Simulation summary

We ran r2SCAN meta-GGA on a Zn atom (bonded to 4 O; 2.98 Å from the defect) at an O vacancy holding one H (charge +1; as H on metal; the missing O was bonded to 1 In, 1 Ga and 1 Zn; nearest metals Ga at 1.7 Å, Zn at 2.1 Å, In at 2.3 Å, Zn at 2.8 Å and Zn at 3.0 Å) in amorphous-phase InGaZnO4 (remark: such values missed their lab check; a learned potential made the glass) and found that its quadrupole coupling C_Q of ⁶⁷Zn is 33.1 MHz and its field-gradient asymmetry η is 0.68.